First-principles data

Crystal; Symmetry; Method; Surface formation energy per unit area [J/m^2]; Work function Φ [eV]
Er-Os-Cd compound Er₂OsCd; P4/mmm; r2SCAN+rVV10, for its lowest face; 1.14; 3.46